Zr5W (space group P-1); DFT (PBEsol); atomic volume: 20.9 Å^3/atom
MgRh2BiO6 (space group R3), C substituting for O (3-fold site), 1 in 24; r2SCAN+rVV10; substitution energy E_sub: 4.57 eV
Mg12Zn2InGa3 (space group P-6); HSE06 hybrid DFT; mean density of states in a window of roughly ±0.4 eV centred on EF: 0.341 states/eV per atom; mixing energy relative to Mg6ZnGa2 and Mg6ZnIn2 in the P-62m structure: 1.355 meV per atom
K2Pd3Se4 (space group Fmmm); DFT (PBEsol); me*: 0.54 m_0
Ta2Nb2Pt5 (space group Immm); PET-OMat-S (machine-learned potential); compression modulus: 219 GPa
MnFe4Co (space group P3m1), (11-20) facet, t_film = 3.6 Å; r2SCAN meta-GGA (remark: doubtful: a missing or small moment may come from starting with too little spin, or none); workfunction: 4.50 eV
Ti2NbCo8Al (space group Fmmm); SevenNet-0 (machine-learned potential); atomic volume: 12.1 Å^3/atom
ScTiPd2 (space group P4/mmm), neutral Ti vacancy, 32-atom cell, from the pure elements; HSE06 hybrid DFT (remark: doubtful: it includes the strain energy of another functional's geometry); E_f: 1.54 eV